Computed values

* GaAlPSb, (11-20) film, about 8 Å thick (on the ordered crystal's own axes), with Bi for the outermost Sb: r2SCAN electron affinity χ 3.65 eV
* magnesium aluminium oxide spinel: MS2 (remark: doubtful: it includes the strain energy of another functional's geometry) ΔEf -3.04 eV atom⁻¹ [experiment: formation enthalpy = -552.6 kcal/mol, or -3.423 eV/atom (spinel, 298.15 K, equilibrium)]